Simulation summary

Calculations on TaSiC2 (P63mc) with LDA (remark: doubtful: it includes the strain energy of another functional's geometry) yield an enthalpy of formation of 0.12 eV per atom.

Calculations on In2Ga3BN6 (P-6) with r2SCAN+rVV10 (remark: doubtful: it includes the strain energy of another functional's geometry) yield an enthalpy of formation of -0.12 eV per atom.

With PBE, we obtain for In2GaAlSb2As2 (Pmm2) an enthalpy of formation of -0.21 eV per atom.

Calculations on a sheet of Si2CO2 (I-4m2) (1 layer) with MACE-MPA-0+D3(BJ) (machine-learned potential) yield an enthalpy of formation of -1.61 eV per atom.

Calculations on Ni3Sn3Bi (Cm) with MACE-MPA-0 (machine-learned potential) yield an enthalpy of formation of -0.17 eV per atom.

With PBE+D3(BJ), we obtain for an isolated sheet of ZrSSe (P3m1) (1-layer-thick film) an enthalpy of formation of -1.40 eV per atom.

With PBEsol, we obtain for tricopper silicide (Cu3Si) (I4/mmm) an enthalpy of formation of -0.10 eV per atom. In experiments on Cu3Si (phase not stated), the formation enthalpy is -13.6 kJ/mol.

With MACE-MPA-0 (machine-learned potential), we obtain for an isolated sheet of CuSnO2 (P4mm) (1-layer-thick film) (remark: doubtful: it includes the strain energy of another functional's geometry) an enthalpy of formation of -0.96 eV per atom.